Formula; System; Theory; Remark; Result
amorphous-phase InGaZnO4; "Zn atom (bonded to 4 O; 3.91 Å from the defect) at interstitial H (charge -1; as H on metal; nearest metals Zn at 1.6 Å, In at 1.9 Å, Zn at 2.6 Å, Ga at 3.0 Å and In at 3.3 Å)"; DFT-r2SCAN; "not checked against measurements; a learned potential made the glass; usually not the lowest form at this charge; without the cell's charged background, about 0.2 eV higher per unit of positive charge; with the core hole its sign may differ"; "Zn 1s XPS binding energy shift (initial-state approximation) referenced to the mean of all Zn sites in the defect-free film 0.04 eV; initial-state Zn 1s core-level binding energy shift relative to the same atom in the defect-free structure 0.08 eV"
2×1-reconstructed (100) face of silicon with each row consisting of identically oriented NH2–Si–Si–H dimers; "band of the wag of NH2 bonded to Si (mixed with the Si-N stretch of NH2 bonded to Si; 2 modes per cell) at the reacting site after the step N-H* + HfCl4 → N-HfCl3* + HCl, in-plane cell area of 1.2 nm²"; r²SCAN+rVV10; "not checked against measurements; this method's intensities are noisy on Si and Ge, and weak ones by twofold or more; the product may have lower forms"; surface-normal component of the infrared intensity per cell 43 km/mol
amorphous SiO2 with 4.1 OH per nm²; "reaction O-H* + MoCl5 → O-MoCl4* + HCl at a full inhibitor layer of 2,2,6,6-tetramethyl-3,5-heptanedione (enol) (bound by Hthd + OH* → C11H19O2* + H2O; 1.4 per nm²), 1.45 nm² cell, gas at 10 Pa"; transition-state theory on rev-vdW-DF2//r²SCAN+rVV10; "not checked against measurements; one patch of a glass that a learned potential made; the reference layer relaxed to a lower form; the slab has a lower form; with estimated vibrations"; "log10 of the net rate per site in s⁻¹ at 250 °C, ignoring competing reactions -6.9; log10 of the net rate per site in s⁻¹ at 400 °C, ignoring competing reactions -5.7; log10 of the net rate per site in s⁻¹ at 550 °C, ignoring competing reactions -4.9"
bare ruthenium(0001); "reaction Ru(EtCp)2 → C14H17Ru* + H* (by C-H scission; Ru(EtCp)2 = bis(ethylcyclopentadienyl)ruthenium) at a full inhibitor layer of chlorotrimethylsilane (bound by SiMe3Cl → SiC3H8Cl* + ½ H2; 1.9 per nm²), surface cell area 1.57 nm², p = 10 Pa"; transition-state theory on rev-vdW-DF2//r²SCAN+rVV10; "not checked against measurements; an unconfirmed saddle; other bonds change too; the inhibitors move aside, over an unknown barrier; with estimated vibrations"; log10 of the reactive sticking coefficient at 250 °C 0.0
baddeleyite-type HfO2; Ta_i, total magnetization (μB): 0 for q = +3, 1 for q = +2; HISS; "the spin is unsure; a lower electronic state was found; the host also self-traps holes; such barriers missed their lab check, and real ones can be far lower"; Marcus barrier for hole capture in charge state +2 2.21 eV
the Sc adatom on Al/Sc-terminated L12 Al3Sc(211); ideal cut, lowest-energy termination; DFT-r2SCAN; "not checked against measurements; uses lower magnetic states in which it wasn't relaxed"; effective formation energy (stoichiometric bulk reference, 300 °C) 1.39 eV
amorphous In-Ga-Zn oxide (In:Ga:Zn = 1:3:2); "O atom (bonded to 1 In, 1 Ga and 2 Zn; 2.96 Å from the defect) at an O vacancy holding one H (charge +1; as H on metal; the missing O was bonded to 1 Ga and 3 Zn; nearest metals Ga at 1.7 Å, Zn at 2.1 Å, Zn at 2.1 Å, Zn at 2.3 Å and Ga at 3.0 Å)"; HSE06 on r²SCAN geometries; "such values missed their lab check; a learned potential made the glass"; electric quadrupole coupling constant C_Q of the O-17 nucleus -3.18 MHz
clean β2(2×4)-reconstructed GaAs(001); neutral In atom on Ga's site, A = 2.55 nm² per surface cell; HSE06-D3(BJ)//r²SCAN+rVV10; r2SCAN+rVV10 missed its lab check; "segregation energy from the sixth atomic layer to the second atomic layer (a fourfold site) (negative if favourable) -0.11 eV; segregation energy from the sixth atomic layer to the second atomic layer (a threefold site) (negative if favourable) -0.10 eV; fourth-layer segregation energy, referenced to the sixth layer, negative if favourable -0.15 eV"
CO adsorbed on TiN(111), with a full layer of O in the places of the next N; coverage 1.08 per nm², intact; rev-vdW-DF2; "not checked against measurements; an idealized termination"; adsorption energy (negative if bound) -0.11 eV
reaction MoCp2* + O* → Mo(Cp)* + cyclo[CH(O)CHCHCHCH]* on Mo(110); -; r²SCAN+rVV10//rev-vdW-DF2; this method puts whole depositions too far uphill; energy of reaction with all species adsorbed separately 1.64 eV
3C-SiC; Ba_Si, charge state +2, 4 unpaired electrons, free-carrier scattering neglected, defect concentration 1 × 10²⁰ cm⁻³; HSE06 (partly with r²SCAN force constants) + T-matrix and Boltzmann transport; "the same calculation in r2SCAN missed its lab check on dopants that give free carriers; leaves out scattering by the defect's spin or reorientation"; "⟨τph-def⁻¹⟩ at 2 THz (mass difference only) 1.4 ns⁻¹; ⟨τph-def⁻¹⟩ at 3 THz (mass difference only) 12 ns⁻¹; ⟨τph-def⁻¹⟩ at 4 THz (mass difference only) 110 ns⁻¹; ⟨τph-def⁻¹⟩ at 6 THz (mass difference only) 240 ns⁻¹; ⟨τph-def⁻¹⟩ at 8 THz (mass difference only) 75 ns⁻¹; ⟨τph-def⁻¹⟩ at 12 THz (mass difference only) 61 ns⁻¹"
clean AlN(10-10); band of the N-H stretch of NH bonded to three Al (one mode per cell) at the reacting site after the step N2H4(g) → N2H3* + H* (at two bonded surface atoms (bare Al and bare N)), in-plane cell area of 1.2 nm²; DFT-PBEsol; the product may have lower forms; mean bond distance of the stretching bonds 1.032 angstrom
bare W(110); "dicarbonyl(methylcyclopentadienyl)(nitrosyl)molybdenum adsorbed on a full inhibitor layer of acetylacetone (enol) (bound by Hacac → C5H7O2* + ½ H2; 2.7 per nm²), 1.48 nm² cell"; r²SCAN+rVV10; not checked against measurements; molecular ΔE_ads (negative for binding) -0.62 eV